Simulation summary

CoPbSi (F-43m)
functional: DFT-r2SCAN
total magnetic moment per atom: 0.00 μB/atom

AgBSe₂ (Cc, No. 9)
functional: r²SCAN+rVV10
total magnetic moment per atom: 0.00 μB/atom

rock-salt TiN (Fm-3m)
functional: vdW-DF3-opt2
total magnetic moment per atom: 0.00 μB/atom

Lu₆WO₁₂ (R-3, No. 148)
functional: DFT-r2SCAN
total magnetic moment per atom: 0.00 μB/atom

rock-salt CoO (Fm-3m, No. 225)
functional: DFT-r2SCAN
total magnetic moment per atom: 0.00 μB/atom

Lu₃PtAl₃Ge₂ (P-62m, No. 189)
functional: r²SCAN+rVV10
total magnetic moment per atom: 0.00 μB/atom

Pd₆HgTe₂ (I4mm, No. 107)
functional: r²SCAN+rVV10
total magnetic moment per atom: 0.00 μB/atom

Cu₇Ge₃ (C2/m, No. 12)
functional: DFT-r2SCAN
total magnetic moment per atom: 0.00 μB/atom